DFT results

With DFT-r2SCAN, we obtain for Y3IrO6 (space group R-3) a density of 6.83 g/cc, a formation energy ΔEcp relative to the most competing phases of 78 meV atom⁻¹ and an atomization energy per atom of 6.70 eV per atom.